{"compound": "Cd4SnSe5", "space_group": "I-4", "method": "r2SCANh", "computed Eg (direct) [eV]": 2.191}
{"compound": "ReRb2CsO4", "space_group": "#121", "method": "DFT-PBEsol", "computed Eg (direct) [eV]": 1.854}
{"compound": "Ti4Pb2O9F2", "space_group": "#12", "system": "(010) plane strained biaxially by +1%", "method": "PET-OMat-S (machine-learned potential)", "cell volume per atom [Å³/atom]": 13.1}
{"compound": "Bi2Pb2NaRb", "space_group": "#156", "method": "PET-OMat-S (machine-learned potential)", "modulus of rigidity (Hill average) [GPa]": 7.18, "isotropic Young's modulus in the Voigt–Reuss–Hill (VRH) scheme [GPa]": 18.67, "elastic constant C11 [GPa]": 26.22, "elastic constant C12 [GPa]": 9.67, "elastic constant C13 [GPa]": 12.43, "elastic constant C33 [GPa]": 19.05}
{"compound": "Ag3ZnCd6Sr", "space_group": "#38", "system": "at 2 GPa", "method": "DFT-HSE06", "cell volume per atom [Å³/atom]": 21.9}
{"compound": "USbAsO6", "system": "free-standing 2D crystal, under an in-plane biaxial strain of +3%", "method": "HISS", "computed VBM–CBM gap [eV]": 4.59}
{"compound": "WV", "space_group": "#221", "method": "DFT-r2SCAN", "ρ [g cm⁻³]": 13.52, "⟨dNN⟩ [Å]": 2.656, "lattice parameter a [Å]": 3.066, "minimum distance from W to any other atom [Å]": 2.656}
{"compound": "InCoHf2", "space_group": "#123", "system": "spin-unpolarized", "method": "RPA@PBEsol", "remark": "doubtful: it includes the strain energy of another functional's geometry", "ΔE vs. the FM-initialized calculation [meV per Co atom]": 112.6}
{"compound": "CrTa2HfC3", "space_group": "#160", "method": "DFT-PBEsol", "net spin moment [μ_B/atom]": 0.04}
{"compound": "SrAsP", "space_group": "#33", "method": "DFT-HSE06", "computed Eg (direct) [eV]": 1.882, "mh* (harmonic average over directions) [m0]": 1.381}
{"compound": "Rb2GeBr2I2", "space_group": "I4/mmm", "system": "+2% biaxial strain in the (001) plane", "method": "DFT-HSE06", "electron band mass [m0]": 0.23}
{"compound": "C4H12Br4FeP", "space_group": "#216", "system": "biaxially strained by +2% in the (001) plane, cell otherwise fixed", "method": "r2SCAN+D3(BJ)", "net spin moment [μ_B/atom]": 0.23}
{"compound": "C3H6N8", "space_group": "P-1", "method": "r2SCAN+D3(BJ)", "computed VBM–CBM gap [eV]": 4.32}
{"compound": "Ag3PSe4", "space_group": "Pmn21", "system": "-1.5% biaxial strain in the (001) plane", "method": "DFT-r2SCAN", "electron band mass [m0]": 0.18}
{"compound": "CoPtCu5", "space_group": "R3m", "system": "on the lattice of CoPtNi5", "method": "DFT-r2SCAN", "⟨dNN⟩ [Å]": 2.479, "mean Cu-site bond distance (CN = 12) [Å]": 2.529}
{"compound": "InHgAsSe", "space_group": "#160", "method": "DFT-PBEsol", "cell volume per atom [Å³/atom]": 28.6}